Calculated properties

GeNi2Si in Pmc2_1, biaxial ε_∥ = +1%, (010) plane | r²SCAN | density of states within about 0.2 eV of the Fermi level: 0.253 states/eV per atom
MgAgInSn in F-43m | PBE | density of states within about 0.2 eV of the Fermi level: 0.369 states/eV per atom | mean Fermi velocity: 8.918 10⁵ m/s
WMoSe6 in P4/mmm | LDA | density of states within about 0.2 eV of the Fermi level: 0.788 states/eV per atom
CInScTi in P-6m2, [0001]–[11-20] shear strain: +5.4% | PBEsol | density of states within about 0.2 eV of the Fermi level: 0.612 states/eV per atom | energy relative to the unstrained cell: 8.152 meV/atom | shear stress: 2.682 GPa
CNb2 in R-3m | LDA | density of states within about 0.2 eV of the Fermi level: 0.721 states/eV per atom | mean Fermi velocity: 3.733 10⁵ m/s
NbZrN2 in P4/mmm, on the lattice of HfZrN2 | optB86b-vdW (remark: doubtful: the k-mesh, or the interpolation on it, may be too coarse) | density of states within about 0.2 eV of the Fermi level: 0.479 states/eV per atom | mean Fermi velocity: 7.693 10⁵ m/s
Ge2PbSi5 in R3m | PBE | density of states within about 0.2 eV of the Fermi level: 0.108 states/eV per atom
ReSiTi in P-62m, under uniaxial strain of +1% in the [0001] direction | optB88-vdW | density of states within about 0.2 eV of the Fermi level: 0.253 states/eV per atom | energy relative to the unstrained cell: 1.120 meV/atom | uniaxial stress, positive in tension: 2.513 GPa
C4MoTa2V in C2/m | RPBE | density of states within about 0.2 eV of the Fermi level: 0.383 states/eV per atom
BeCo in Pm-3m | PBE | density of states within about 0.2 eV of the Fermi level: 0.934 states/eV per atom | mean Fermi velocity: 3.513 10⁵ m/s | spin polarisation near the Fermi level: -56.76 % | largest spin moment on one atom: 0.420 μB
Nb | r2SCAN+D3(BJ) | density of states within about 0.2 eV of the Fermi level: 1.419 states/eV per atom | mean Fermi velocity: 5.974 10⁵ m/s
Ni3Pd3Sn2 in Pmm2 | PBEsol | density of states within about 0.2 eV of the Fermi level: 0.546 states/eV per atom
FeB-type HfSi, [100] axis strained by +2%, remaining dimensions unchanged | r²SCAN | density of states within about 0.2 eV of the Fermi level: 0.216 states/eV per atom | uniaxial stress, positive in tension: 4.913 GPa
Se4Ti3 in C2/m, [001]–[010] shear strain: +4.5% | vdW-DF-cx | density of states within about 0.2 eV of the Fermi level: 0.930 states/eV per atom | spin polarisation near the Fermi level: 33.38 % | largest spin moment on one atom: 0.740 μB
Cd2I3P3Si2 in Cm, at a pressure of 4 GPa | PBE+D2 | density of states within about 0.2 eV of the Fermi level: 0.348 states/eV per atom
CdS2Sn in P4mm, at a pressure of 1 GPa | rev-vdW-DF2 (remark: doubtful) | density of states within about 0.2 eV of the Fermi level: 0.186 states/eV per atom
MnLaYO4 in I4mm | LDA | density of states within about 0.2 eV of the Fermi level: 0.345 states/eV per atom | spin polarisation near the Fermi level: -55.13 % | largest spin moment on one atom: 3.583 μB
BaCaMn2O6 in P4/mmm | LDA (remark: not the ground state; doubtful) | density of states within about 0.2 eV of the Fermi level: 0.358 states/eV per atom | spin polarisation near the Fermi level: 72.47 %
AgCuInSn in Pm | LDA | density of states within about 0.2 eV of the Fermi level: 0.332 states/eV per atom
orthorhombic B2Ru | PBEsol | density of states within about 0.2 eV of the Fermi level: 0.217 states/eV per atom
full-Heusler Ga2IrLi | PBEsol | density of states within about 0.2 eV of the Fermi level: 0.384 states/eV per atom | mean Fermi velocity: 8.197 10⁵ m/s | Drude plasma energy (mean over directions): 7.444 eV | resistivity times mean free path, ρλ (mean over directions): 8.068 10⁻¹⁶ Ω m²
Se2V in P-3m1 | r2SCAN+rVV10 | density of states within about 0.2 eV of the Fermi level: 0.476 states/eV per atom | mean Fermi velocity: 1.868 10⁵ m/s | spin polarisation near the Fermi level: 82.02 % | largest spin moment on one atom: 1.324 μB
N5Nb2Ti3 in R-3m, at a pressure of 6 GPa | LDA | density of states within about 0.2 eV of the Fermi level: 0.401 states/eV per atom
GeSi3Ti4 in P2/m, biaxial ε_∥ = -1%, (001) plane | PBEsol | density of states within about 0.2 eV of the Fermi level: 0.545 states/eV per atom
CuTiO2 in R-3m, +4.5% biaxial strain in the (0001) plane | WC | density of states within about 0.2 eV of the Fermi level: 0.803 states/eV per atom | mean Fermi velocity: 2.059 10⁵ m/s
Ir2GaSb in P-6m2 | SCAN | density of states within about 0.2 eV of the Fermi level: 0.375 states/eV per atom | mean Fermi velocity: 7.774 10⁵ m/s
rock-salt AsLa, biaxial ε_∥ = -3.6%, (001) plane | PBE (remark: doubtful) | density of states within about 0.2 eV of the Fermi level: 0.118 states/eV per atom
Ge2MgSb4Sn in Cm, under uniaxial strain of -3% in the [010] direction | SCAN | density of states within about 0.2 eV of the Fermi level: 0.361 states/eV per atom
Se in Pbam | revPBE | density of states within about 0.2 eV of the Fermi level: 0.470 states/eV per atom
CuSnTi in P6_3mc, [1-100]–[11-20] shear strain: +1.5% | PBEsol | density of states within about 0.2 eV of the Fermi level: 0.517 states/eV per atom | energy relative to the unstrained cell: 0.686 meV/atom | shear stress: 0.888 GPa
CGe in P6_3/mmc | rev-vdW-DF2 | density of states within about 0.2 eV of the Fermi level: 0.285 states/eV per atom | mean Fermi velocity: 6.726 10⁵ m/s | energy relative to the Imm2 structure: 501.8 meV/atom
cubic Laves phase Cu2Mg | PBEsol | density of states within about 0.2 eV of the Fermi level: 0.408 states/eV per atom | melting point: 1169 K; vs lab value: melting point = 1070 K